DFT results

compound	case	method	remark	total energy minus that of the AbBcA BaCcB-stacked structure [meV per unit cell]	d_int (distance between the layers' facing atomic planes) [angstrom]	out-of-plane potential difference (top minus bottom, in vacuum) [mV]
bilayer of α-In2Se3 (fourfold side up) on α-In2Se3 (fourfold side down) with its upper layer shifted 1/6 of the cell's long diagonal from AbBcA AcBbA stacking	at +1% biaxial strain, sites lettered from the bottom, anions in capitals, AbBcA BaCcB is at 1/3	r2SCAN+rVV10	not checked against measurements	61.79	3.391	15.6